Calculated properties

[r²SCAN+rVV10//rev-vdW-DF2] reaction Al(acac)Cl* → Al(acac)* + Cl* on Al-terminated θ-CuAl2(001), acac: acetylacetonate (remark: the same calculation in rev-vdW-DF2 missed its lab check; the surface itself rearranges): activation barrier from the adsorbed reactant = 0.96 eV
[HSE06] α-Si3N4 in P31c, interstitial Zn atom (remark: a lower state may be missing; the guest may have taken a host atom's site; the host's gap may be too narrow; this method missed its lab check): transition level above valence band (0/-3) = 5.41 eV, transition level below conduction band (0/-3) = 0.73 eV
[ωB97X-D3(BJ)] gaseous SiMe2(nBu), name: butyldimethylsilicon: Hirshfeld charge on the Si atom = 0.26 e, Hirshfeld charge on each methyl ligand = -0.09 e, Hirshfeld charge on the butyl ligand = -0.08 e, Hirshfeld spin population on the Si atom = 0.73, Hirshfeld spin population on each methyl ligand = 0.08, Hirshfeld spin population on the butyl ligand = 0.10
[harmonic transition-state theory on rev-vdW-DF2] reaction Rh(hfac)* + O* → Rh* + CF3C(O)2CHC(CF3)O* on Rh(211), hfac: hexafluoroacetylacetonate (remark: this method missed its lab check on barriers): log10 of the forward rate constant in s⁻¹ (200 °C, per site at unit coverages) = -4.1, log10 of the forward rate constant in s⁻¹ (300 °C, per site at unit coverages) = -1.2, log10 of the forward rate constant in s⁻¹ (400 °C, per site at unit coverages) = 0.9, log10 of the backward rate constant in s⁻¹ (300 °C, per site at unit coverages) = 7.4
[HSE06 on r²SCAN+rVV10 geometries] polar orthorhombic (Pca21) Hf0.5Zr0.5O2 with Al on 6.25% of the cation sites and compensating vacancies on 1.56% of the O sites, (001) film at -1% biaxial strain, one quasi-random Hf15Zr15Al2O63 cell, uniform polarization reversal with oxygen crossing the cation planes, through Pbcm: calculated band gap (at the transition state) = 4.90 eV
[HSE06 ΔSCF on r²SCAN+rVV10 geometries] pristine surface of amorphous InGaZnO4, N atom (bonded to 2 C, and to Zn of the surface) of intact adsorbed pyridine, coverage 0.86 per nm² (remark: not checked against measurements; one small patch, and a learned potential made the glass): core-level N 1s binding-energy shift (relative to N bonded to 2 C in gaseous pyridine) = 1.52 eV
[r²SCAN-D4//ωB97X-D3(BJ)] electron-induced loss of a singly charged hydrogen cation from gas-phase GeHFCl2 leaving neutral GeFCl2 and 2 free electrons (remark: not checked against measurements): thermochemical threshold energy at 0 K = 16.85 eV
[PBEsol ΔSCF on r²SCAN+rVV10 geometries] hydroxylated monoclinic ZrO2(-111), with 4.5 bridging OH per nm², C atom (bonded to O and 2 C, and to O of the surface) of intact adsorbed acetylacetone (enol), coverage 0.75 per nm² (remark: its lab check passed, but had no case like this; at best metastable, as a reacted form is lower; a bond of the surface opens): core-level C 1s binding energy (from the vacuum level of the adsorbate-free surface, calibrated to one measured line) = 292.87 eV
[rev-vdW-DF2] cyclo[CH2CH2CH2CHCH]* on Si-terminated HfSi(210) (b < c < a setting): zero-point energy change on adsorption = 0.01 eV, net Bader charge on the adsorbate = -0.11 e, work function change on adsorption (one adsorbate per 1.07 nm²) = -0.59 eV, highest harmonic wavenumber of the adsorbate = 3097 cm-1
[HSE06 on r²SCAN geometries] amorphous In-Ga-Zn oxide (In:Ga:Zn = 1:2:1), Ga atom (bonded to 4 O; 3.14 Å from the defect) at an O vacancy holding one H (charge -1; as H on metal; the missing O was bonded to 1 In, 2 Ga and 1 Zn; nearest metals Zn at 1.8 Å, In at 2.2 Å, Ga at 2.4 Å, Ga at 3.1 Å and Zn at 3.4 Å) (remark: such values missed their lab check; a learned potential made the glass; it may ionize in a larger cell; metals trap two of the electrons, and in HSE06 such forms are almost never as stable as charge +1; the sign means little, as η is near 1): quadrupole coupling C_Q of ⁷¹Ga = 15.0 MHz
[HSE06] orthorhombic Pca2_1 ZrO2 doped with Ge on 3.12% of the cation sites, with uncompensated vacancies on 3.12% of the O sites, stress-free, one quasi-random Zr31GeO62 cell, single domain, axis 1 the long one and 3 along the polarization as counted from fluorite (remark: not checked against measurements): piezoelectric constant e33 = -1.34 C/m², piezoelectric constant e31 = -1.90 C/m², piezoelectric constant e32 = -1.89 C/m², piezoelectric constant e15 = -0.29 C/m², piezoelectric constant e24 = 0.63 C/m²
[r²SCAN+rVV10] metal-ferroelectric-metal stack of (001)-oriented P4mm BaTiO3 and Pt(001) electrodes at zero bias, 17 cation planes thick, ending in TiO2, fcc Pt strained to fit the film, abrupt single-domain model, planes counted from the interface that the polarization points away from (remark: not checked against measurements): density of states at the Fermi level in cation plane 1 = 0.12 per eV per cation, density of states at the Fermi level in cation plane 2 = 0.0080 per eV per cation, density of states at the Fermi level in cation plane 3 = 0.012 per eV per cation, density of states at the Fermi level in cation plane 4 = 0.00024 per eV per cation, density of states at the Fermi level in cation plane 5 = 0.0015 per eV per cation, density of states at the Fermi level in cation plane 6 = 3e-05 per eV per cation
[rev-vdW-DF2//r²SCAN+rVV10] bare W(110), reaction HfCp2Cl2 → Hf(C5H5)2Cl* + Cl* (HfCp2Cl2 = dichlorobis(cyclopentadienyl)hafnium) at a full inhibitor layer of acetylacetone (enol) (bound by Hacac → C5H7O2* + ½ H2; 2.7 per nm²), 1.48 nm² cell (remark: not checked against measurements; a product has no bond to the surface, and might desorb; other bonds change too; the inhibitors move aside, over an unknown barrier): reaction energy (from the separated reactants to the adsorbed products) = 0.18 eV
[r²SCAN+rVV10] a free-standing (-111) film of 5 cation layers cut from monoclinic (P21/c) HfO2, with 4 × (O added as a peroxide) on each face per 44 Å² cell (remark: not checked against measurements): surface energy (mean of both faces, relative to the crystal and free O2 at 0 K) = 2.38 J/m², energy relative to the bulk monoclinic (P21/c) phase and free O2 at 0 K = 646.1 meV per cation, energy change from the bare film (per O added as a peroxide, taking up O2, negative if favorable) = 0.592 eV, magnitude of the difference between its faces' vacuum levels = 0.00 eV, change in ionisation energy from the bare film (from the bulk band edge, mean of both faces) = 1.67 eV
[r²SCAN+rVV10 on rescaled rev-vdW-DF2 geometries] Ni/Si-terminated NiSi(010) slab with W substituted for one of its top-layer Si atoms, axes b < a < c (remark: the same calculation in rev-vdW-DF2 missed its lab check on pure metals): substitution energy (W taken from solid W, Si returned to solid Si) = 2.95 eV, segregation energy (from the like site 5.0 Å deep, negative if this site is favored) = -0.47 eV
[r²SCAN on r²SCAN+rVV10 geometries] amorphous HfSiO4, one Kr atom, at one cell's lowest site, centred 3.32 Å from the nearest atom of the undisturbed glass, closest contact Kr to O 3.38 Å (remark: not checked against measurements; a learned potential made the glass): solution energy (from the free gas, negative if bound) = -0.09 eV
[RPBE] H at the Σ5 (001) twist GB in fcc Ir, one solute atom per 0.74 nm² (remark: only its sign in r2SCAN was checked against measurements): Rice-Wang change in the work of separation per solute atom (negative if embrittling) (solute at its most stable site on either fracture surface) = -1.00 eV
[B3LYP-D4/C-PCM with no outer waters] aqueous [Cu(C2H7NO)2(H2O)2]²⁺ ion, octahedral, doublet, ligand bound by 2 alcohol OH and 2 amine N, protonated at coordinated alcohol O ×2; ligand, in any protonation state: ethanolamine: highest harmonic wavenumber = 3831 cm-1
[PBEsol + Kubo-Greenwood] orthorhombic titanium silicide (TiSi2) in Fddd, random distribution of Ti on the Si sublattice, 11.9 per 100 lattice sites, or 18% of the Si sites, atoms at rest, averaged over directions (remark: not checked against measurements; a cell changed shape, which a film might not allow): residual resistivity = 167 μΩ cm, residual resistivity per defect concentration = 14 μΩ cm per % of sites
[r²SCAN+rVV10] cell of 16 MgO formula units in the NaCl structure with 1 Be substituting for Mg, (111) film clamped to the lattice of NbN, space group Cm (remark: not checked against measurements): strain energy relative to the stress-free cell = 118.9 meV per formula unit, mean in-plane stress (positive if tensile) = 17.1 GPa, imposed biaxial strain (positive if tensile) = 5.51 %
[LDA] La-substituted wurtzite Al0.67Sc0.33N (16.7% cation-site substitution), stress-free, one quasi-random Al24Sc16La8N48 cell, single domain (remark: the same calculation in r2SCAN+rVV10 missed its lab check): piezoelectric constant d33 = 28.4 pm/V, piezoelectric constant d31 = -12.3 pm/V, piezoelectric constant d15 = -7.9 pm/V, piezoelectric constant d33,f of a clamped film (along c) = 12.63 pm/V
[ωB97M-V/SMD//B3LYP-D4 with no outer waters] [Cu(C2H3N3)(OH)] in water, linear, singlet, ligand bound by 1 ring N, protonated at ring N; ligand, in any protonation state: 1,2,4-triazole: HOMO energy = -8.949 eV, LUMO energy (may be a diffuse state) = 0.840 eV, continuum solvation energy = -107.2 kJ/mol, dipole moment = 11.08 D
[harmonic transition-state theory on rev-vdW-DF2] Al–N(CH3)2 bond scission in Al(N(CH3)2)2F* yielding Al(N(CH3)2)F* and N(CH3)2* on the Al/Co-terminated CoAl(110) slab (remark: this method missed its lab check on barriers; the barrier may be far too high, as the path may not begin at the reactant's lowest pose): log10 of the forward rate constant in s⁻¹ (200 °C) = 6.9, log10 of the forward rate constant in s⁻¹ (300 °C) = 7.8, log10 of the forward rate constant in s⁻¹ (400 °C) = 8.5, log10 of the backward rate constant in s⁻¹ (300 °C, per site at unit coverages) = 7.5, log10 of the reaction probability per collision from the gas (300 °C) = 0.0
[PW6B95-D3(BJ)//ωB97X-D3(BJ)] gas-phase reaction MoCl5 + Si(OH)(NH2)3 → Mo(OSi(NH2)3)Cl4 + HCl, second reactant: a molecular model of a silanol on nitride; surface modeled: silicon nitride (remark: not checked against measurements): reaction enthalpy at 298 K = -59.9 kJ/mol
[PBEsol] polar orthorhombic (Pca21) Hf0.5Zr0.5O2 with Ti on 6.25% of the cation sites, (001) film at +3% biaxial strain, one quasi-random Hf15Zr15Ti2O64 cell (remark: not checked against measurements): lattice constant a = 5.391 Å, lattice constant b = 5.164 Å, lattice constant c = 4.970 Å
[rev-vdW-DF2] CO adsorbed on Ni-terminated δ-Ni2Si(100) (axes b < a < c) (remark: this method missed its lab check): adsorption energy (negative if bound) = -1.84 eV, formation energy (against CH4(g), H2O(g) and H2(g)) = 0.92 eV
[ωB97X-D3(BJ)] gaseous RuBr2⁻, quartet, anion of: ruthenium dibromide: Ru-Br distance (center to ligand) = 2.443 Å, Br-Ru-Br angle = 179 degrees
[ωB97M-V//PBE0-D3(BJ)] gaseous WF4: energy of the triplet relative to the singlet = 52.8 kJ/mol
[HSE06 band edges on the r²SCAN+rVV10 line-up] a shorted capacitor of wurtzite Al0.67Sc0.33N (0001) between Mo(110) electrodes, 10 cation planes thick, ordered alloy with zigzag chains of the rarer cation, bcc Mo strained to fit the film, abrupt single-domain model (remark: this method missed its lab check): electron barrier (interface that the polarization points away from) = 1.36 eV, electron barrier (interface that the polarization points toward) = 1.77 eV, hole barrier (interface that the polarization points away from) = 2.88 eV, hole barrier (interface that the polarization points toward) = 2.47 eV
[r2SCAN] hexagonal molybdenum phosphide (MoP) in P-6m2, suspended (11-20)-oriented film, 1.78 nm in thickness,, 11 atomic layers, 300 K, current along [0001] (remark: not checked against measurements; magnetic here, unlike the bulk, perhaps spuriously; functionals differ widely on its moments): ballistic conductance per width = 11.3 G₀/nm, ballistic conductance per cross-sectional area = 0.493 ×10¹⁵ S/m², ratio to the bulk's ballistic conductance per area = 0.672, ratio to the bulk's conductivity (at the same constant relaxation time) = 0.412, share of the ballistic conductance in the majority spin channel = 57 %
[HSE06] C dangling bond (backed by three Si, a C adatom over a second-layer C) with added F near the interface of SiO2 on the polar faces of 4H-SiC, 0.4 Å into the amorphous SiO2 from interface 1, the Si face, (0001), of 4H-SiC against SiO2 (remark: one site in one model): net spin moment (charge state 0) = 0.00 μB, length of the F atom's shortest bond, to C (charge state 0) = 1.333 Å, intrinsic atomic orbital (IAO) charge of the F atom (charge state 0) = -0.26 e
[RPBE on r²SCAN geometries] Rh_Zr substitutional defect in amorphous Ni50Zr50, mean over sites (remark: not checked against measurements; a learned potential made the glass; only 2 sites gave a value): substitution energy (against bulk Rh and bulk Zr) = -0.56 eV